Y₆PdBi₂ (space group P6̄2m), (101̄0) facet, 21.7 Å film | DFT (PBEsol) | workfunction: 3.21 eV